clean monoclinic ZrO₂(1̄11) slab, Si atom (bonded to 4 F, and to O of the surface) of intact adsorbed SiF4, adsorbed at an areal density of 0.75/nm² | r2SCAN+rVV10 (remark: at best metastable, as a reacted form is lower) | smallest bond length d(Si–F) 1.58 Å | length of the longest silicon–fluorine bond 1.80 Å | Si–O(surf) bond length 1.64 Å | perpendicular height above the outermost heavy atom of the adsorbate-free substrate 1.3 Å